Computed values

1. tetragonal ordered Sn0.5Ge0.5O2 (100) (space group I-4m2, No. 119), 3.9 Å thin film: HSE06@PBE electron affinity 4.96 eV
2. rhombohedral magnesium carbodiimide (space group R-3m, No. 166), neutral Mg vacancy, supercell size: 32 atoms: r²SCAN mean outward shift of the defect site's first shell of neighbours 0.158 Å, largest shift of a host atom 0.167 Å